Computed values

| Compound | Symmetry | Functional | Computed smallest direct gap [eV] |
|---|---|---|---|
| triclinic C7H3ClN2O2 | P-1, No. 2 | GW (G0W0@HSE06) | 6.144 |